Rb2PtSe2 (space group Immm); derived from perturbation theory for the dielectric response (r²SCAN); largest principal refractive index: 2.79; mean Born charge of Pt: 0.40 e
V3AsN (space group Cmcm, no. 63); DFT-PBE; magnetic moment: 0.00 μB per atom